Simulation summary

Formula, Symmetry, System, Theory, Work function [eV]
Zr8C3N2, C2/m, "(110) surface, 16.7 Å film", LDA, 2.59